* clean (110) surface of tungsten, surface W atom (bonded to H and 10 W, and to C of the adsorbate; level with the adsorbate-free surface's top heavy atom; one of 2 alike) beside the adsorbed product of the step InMe3 → InMe2* + Me*, coverage = 0.88/nm2: RPBE ΔSCF on r2SCAN+rVV10 geometries (remark: its lab check passed, but had no case like this; the product may have lower forms) W 4f7/2 core-level binding energy relative to EF (calibrated against one experimental peak) 31.25 eV, tungsten 4f7/2 core-electron binding energy shift (ΔCEBE) from the same level in the substrate -0.14 eV
* clean (110) surface of molybdenum, W atom (bonded to 4 N, and to Mo of the surface) of intact adsorbed W(NtBu)2(NMe2)2, coverage = 0.65/nm2: PBEsol ΔSCF on r2SCAN+rVV10 geometries (remark: its lab check passed, but had no case like this; partly dissociated, with a bond stretched by over 18%; its calibration, in a metal, may not carry over; at best metastable, as a reacted form is lower; less sure for a transition metal in a compound) W 4f7/2 core-level binding energy relative to EF (calibrated against one experimental peak) 31.84 eV